DFT results

When monoclinic ZrWGa6 in C2/m (-1% biaxial strain in the (010) plane) is calculated with DFT-PBE, the cell volume per atom is 16.3 Å³/atom. We ran Stillinger-Weber (force field) on Cd4S2SeTe in Cm (+3% uniaxial strain along [010]) and found that its cell volume per atom is 28.1 Å³/atom. When monoclinic TaNb3Se8 in P2/m (-1.5% uniaxial strain along [100]) is calculated with MACE-MPA-0 (machine-learned potential), the cell volume per atom is 22.1 Å³/atom. When monoclinic Ga2AlBP4 in Pm is calculated with MACE-MPA-0 (machine-learned potential), the cell volume per atom is 18.6 Å³/atom. When Ti2Sn3S10 in C2/m is calculated with PET-MAD-S 1.6+D3(BJ) (machine-learned potential), the cell volume per atom is 21.6 Å³/atom. When hexagonal MgGa2SiO6 in P-6m2 is calculated with DFT-PBE, the cell volume per atom is 10.4 Å³/atom. We ran PET-OMat-S (machine-learned potential) on W3MoO12 in P4 and found that its cell volume per atom is 14.2 Å³/atom. When SnSiO4 in C2/m (+1% biaxial strain in the (100) plane) is calculated with DFT-PBEsol, the cell volume per atom is 19.5 Å³/atom.